- ordered Hg0.5Zn0.5Se (P-4m2, #115): rev-vdW-DF2 average volume per atom 26.4 A^3/atom
- ordered Ge0.25Si0.75 (Cmcm, #63), +1.5% uniaxial strain along [001]: r2SCAN average volume per atom 20.9 A^3/atom